We ran DFT (r2SCAN) on W on the Si site at the (131) twin boundary in C54 TiSi2 (substituting on the most compressed Si site, one solute atom per 0.73 nm², with a the shortest axis and c the longest) (remark: not checked against measurements) and found that its segregation energy relative to a substitutional site in bulk TiSi2 (negative = favorable segregation) is -0.48 eV.